Calculated properties

Calculations on B_i in zinc-blende silicon carbide (defects of charge +3 at 1 × 10²⁰ cm⁻³, no scattering by free electrons or holes) with PBEsol (partly with r²SCAN force constants) + T-matrix and Boltzmann transport (remark: the same calculation in r2SCAN missed its lab check on dopants that give free carriers; the defect's scattering is probably a little low) yield a mean phonon-defect scattering rate from the force-constant change alone (2 THz) of 0.018 ns⁻¹, a mean phonon-defect scattering rate from the force-constant change alone (3 THz) of 0.12 ns⁻¹, a mean phonon-defect scattering rate from the force-constant change alone (4 THz) of 0.55 ns⁻¹, a mean phonon-defect scattering rate from the force-constant change alone (6 THz) of 6.3 ns⁻¹, a mean phonon-defect scattering rate from the force-constant change alone (8 THz) of 53 ns⁻¹ and a mean phonon-defect scattering rate from the force-constant change alone (12 THz) of 130 ns⁻¹.